Compound & Symmetry & Case & Theory & Remark & Enthalpy of formation [eV atom⁻¹] \\
\hline
CoNiCu & P3m1 & - & PET-OMat-S (machine-learned potential) & - & 0.05 \\
orthorhombic Li$_3$PSe$_2$S$_2$ & Fmm2 & 1 + 1 superlattice & PET-OMAD-S (machine-learned potential) & - & -0.84 \\
tetragonal GdGeSn & I-4m2 & - & GGA-PBE & - & -0.46 \\
tetragonal ZrHfSiGeO$_8$ & I-4 & 1 + 1 superlattice & r²SCAN & doubtful: it includes the strain energy of another functional's geometry & -3.15 \\
tetragonal AlCuPtAg & P4/mmm & 2 + 2 superlattice & PET-OMAD-S (machine-learned potential) & - & -0.39 \\
orthorhombic Pb$_4$Zn & Ccce & - & GGA-PBEsol & - & 0.09 \\
monoclinic Sn$_2$SiGe & P2/m & 1 + 1 superlattice & GGA-PBEsol & doubtful: it includes the strain energy of another functional's geometry & 0.17 \\
monoclinic Ti$_2$SSe$_2$Te & Pm & - & rev-vdW-DF2 & - & -1.00 \\
trigonal Zr$_2$S$_2$SeTe & P3m1 & - & PBE+D3(BJ) & - & -1.38 \\
rhombohedral CaSrNCl & R3m & - & PET-MAD-S 1.6+D3(BJ) (machine-learned potential) & - & -1.83 \\
ZrScRu6C2 & P4/mmm & 2 + 2 superlattice & GGA-PBEsol & doubtful: it includes the strain energy of another functional's geometry & -0.33 \\
vacancy-ordered double perovskite cesium hexachlorostannate & - & - & MS2 & doubtful: it includes the strain energy of another functional's geometry & -1.70 \\
NiRuGeSi & P1 & 4 + 4 superlattice & MACE-MPA-0 (machine-learned potential) & - & -0.40 \\
HfZrS2Te2 & Pm & - & DFT-LDA & - & -1.38 \\
rhombohedral Hf$_3$CN & R-3 & - & MS2 & doubtful: it includes the strain energy of another functional's geometry & -1.10 \\
VS2 & I-42d & - & DFT-LDA & doubtful: it includes the strain energy of another functional's geometry & -0.61 \\
HfZrN & P-421m & 2 + 2 superlattice & GGA-PBEsol & - & -1.40 \\
monoclinic Sn$_4$CuAgNi$_2$ & P2/m & - & r2SCAN+rVV10 & doubtful: it includes the strain energy of another functional's geometry & -0.10 \\
orthorhombic VTiSi$_2$ & Immm & - & GGA-PBE & doubtful: it includes the strain energy of another functional's geometry & -0.41 \\
orthorhombic Sn$_2$NiCoCu$_4$ & Amm2 & 1 + 1 superlattice & DFT-LDA & - & 0.04 \\
trigonal Sc$_2$YN$_3$ & P-3m1 & - & MACE-MPA-0 (machine-learned potential) & - & -1.84 \\
BaSrZn2N2F2 & P21/m & (2,2) superlattice & PET-MAD-S 1.6 (machine-learned potential) & - & -1.76 \\
CsRbCa2Y2Te6 & Amm2 & 1 + 1 superlattice & GGA-PBEsol & doubtful: it includes the strain energy of another functional's geometry & -1.28 \\
hexagonal WMoZr$_2$N$_4$ & P-6m2 & 3 + 3 superlattice & PET-MAD-S 1.6 (machine-learned potential) & - & -0.95 \\
hexagonal BaAsP & P6/mmm & 2 + 2 superlattice & GGA-PBE & - & -0.70 \\
tetragonal PbSnSeTe & P4/mmm & - & SCAN & doubtful: it includes the strain energy of another functional's geometry & -0.35 \\
monoclinic MoNbAs$_2$ & P2$_1$/m & - & PET-MAD-S 1.6 (machine-learned potential) & - & -0.50 \\
cubic SiGeO$_4$ & F-43m & - & SevenNet-l3i5 (machine-learned potential) & - & -2.14 \\
tetragonal Al$_2$SbBi & P-4m2 & - & GGA-PBEsol & - & 0.00 \\
rhombohedral Ni$_2$PtPdCo$_2$Fe$_2$ & R3m & 2 + 2 superlattice & r²SCAN & doubtful: it includes the strain energy of another functional's geometry & 0.05 \\
tetragonal SnZn$_2$Ru$_4$Ge & P4/mmm & 3 + 3 superlattice & GGA-PBEsol & - & -0.05 \\
monoclinic AlGaO$_3$ & Cm & - & GGA-PBEsol & - & -2.53 \\